Computed values

Formula  Symmetry  System  Functional  Remark  Result
trigonal Al8Se7S  #156  As-on-Se substitution (site 4 of 7), 1 in 28  PBE+D3  -  cell spin magnetic moment 0.999 Bohr magnetons; largest local magnetic moment (spin contribution) 0.282 Bohr magnetons
hexagonal In2SeS  #187  As-on-S substitution, 1 in 8  PBE+D3(BJ)  doubtful: the moment doesn't fit the electron count, so bands are partly filled on this k-mesh  cell spin magnetic moment 0.556 Bohr magnetons; largest local magnetic moment (spin contribution) 0.066 Bohr magnetons
trigonal Mo4SSe3Te4  #156  Fe-on-Mo substitution (next to 6 Te), 1 in 16  r²SCAN+rVV10  -  cell spin magnetic moment 2 Bohr magnetons; largest local magnetic moment (spin contribution) 2.602 Bohr magnetons
rhombohedral Ga3AlO6  #146  Zn-on-Ga substitution (site 1 of 3), 1 in 12  LDA  -  cell spin magnetic moment 1 Bohr magnetons; largest local magnetic moment (spin contribution) 0.114 Bohr magnetons
wurtzite cadmium sulfide  -  Br-on-S substitution, 25% Br  GGA-PBE  doubtful  cell spin magnetic moment 0.201 Bohr magnetons; largest local magnetic moment (spin contribution) 0.054 Bohr magnetons
CsHSO4  P21/c  F substituting for O (site 3 of 4), 1 in 16  mBJ  -  cell spin magnetic moment 1 Bohr magnetons; largest local magnetic moment (spin contribution) 0.326 Bohr magnetons
tetragonal zirconia (ZrO2)  #137  Nb-on-Zr substitution, 1 in 8  r²SCAN  -  cell spin magnetic moment 1 Bohr magnetons; largest local magnetic moment (spin contribution) 0.761 Bohr magnetons
rutile zinc fluoride  #136  Cu-on-Zn substitution, 1 in 8  GGA-PBE  -  cell spin magnetic moment 1 Bohr magnetons; largest local magnetic moment (spin contribution) 0.727 Bohr magnetons
4H-germanium carbide  -  neutral C vacancy (site 1 of 2), under -2% of biaxial strain in the (0001) plane, 32-atom cell  GGA-PBEsol  doubtful  cell spin magnetic moment 0.438 Bohr magnetons; largest local magnetic moment (spin contribution) 0.061 Bohr magnetons
MgGe2O5  Pc  N substituting for O (site 2 of 10), 1 in 20  GGA-PBE  -  cell spin magnetic moment 1 Bohr magnetons; largest local magnetic moment (spin contribution) 0.539 Bohr magnetons
monoclinic Cd5S3Se2  #8  neutral Cd antisite on the Se site (site 1 of 2), 30-atom cell  r²SCAN  doubtful: the moment doesn't fit the electron count, so bands are partly filled on this k-mesh  cell spin magnetic moment 0.631 Bohr magnetons; largest local magnetic moment (spin contribution) 0.079 Bohr magnetons
cubic perovskite strontium titanate  -  neutral Sr vacancy, 40-atom cell  RPBE  doubtful  cell spin magnetic moment 0.006 Bohr magnetons
hexagonal Na3Bi  P63/mmc  neutral Na vacancy, 24-atom cell  GGA-PBEsol  doubtful  cell spin magnetic moment 0.210 Bohr magnetons; largest local magnetic moment (spin contribution) 0.023 Bohr magnetons
monoclinic Ga5AlN6  #8  neutral Ga vacancy (site 2 of 5), 36-atom cell  GGA-PBE  -  cell spin magnetic moment 3 Bohr magnetons; largest local magnetic moment (spin contribution) 0.226 Bohr magnetons
monoclinic Ga6PAs2Sb3  #6  neutral Ga vacancy (site 4 of 6), 24-atom cell  RPBE  doubtful  cell spin magnetic moment 0.206 Bohr magnetons; largest local magnetic moment (spin contribution) 0.045 Bohr magnetons
trigonal GaInSb2  #156  neutral Sb antisite on the In site, 36-atom cell  HSE03  -  cell spin magnetic moment 2 Bohr magnetons; largest local magnetic moment (spin contribution) 0.082 Bohr magnetons
SnSSe  P3m1  P substituting for Se (site 1 of 5), 6.67% P  LDA  doubtful: it relaxed to a cell whose proportions differ from the given one's by over 8%  cell spin magnetic moment 0.000 Bohr magnetons; largest local magnetic moment (spin contribution) 0.000 Bohr magnetons
hexagonal WSTe  #187  neutral W vacancy (next to 6 S), 36-atom cell  r²SCAN+rVV10  doubtful: the moment doesn't fit the electron count, so bands are partly filled on this k-mesh  cell spin magnetic moment 0.526 Bohr magnetons; largest local magnetic moment (spin contribution) 0.085 Bohr magnetons
monoclinic Sc3GaAlN5  #8  neutral Sc vacancy (site 3 of 3), 30-atom cell  GGA-PBEsol  doubtful  cell spin magnetic moment 0.123 Bohr magnetons; largest local magnetic moment (spin contribution) 0.024 Bohr magnetons
monoclinic K2SnAs2  #15  Bi-on-Sn substitution, 1 in 6  r²SCAN  -  cell spin magnetic moment 1 Bohr magnetons; largest local magnetic moment (spin contribution) 0.105 Bohr magnetons
BaSnZr2O6  Pmm2  Au substituting for Sn, 1 in 4  r²SCAN+rVV10  -  cell spin magnetic moment 1 Bohr magnetons; largest local magnetic moment (spin contribution) 0.212 Bohr magnetons
CsNbWO6  Imma  neutral W vacancy, 36-atom cell  GGA-PBE  -  cell spin magnetic moment 6.002 Bohr magnetons; largest local magnetic moment (spin contribution) 0.606 Bohr magnetons
rhombohedral Mg4ZnO5  #166  N-on-O substitution (site 3 of 3), 1 in 20  GGA-PBE  -  cell spin magnetic moment 1 Bohr magnetons; largest local magnetic moment (spin contribution) 0.445 Bohr magnetons
trigonal WMoS3Se  #156  Nb-on-W substitution (site 1 of 2), 25% Nb  PBE+D3(BJ)  doubtful: the moment doesn't fit the electron count, so bands are partly filled on this k-mesh  cell spin magnetic moment 0.567 Bohr magnetons; largest local magnetic moment (spin contribution) 0.300 Bohr magnetons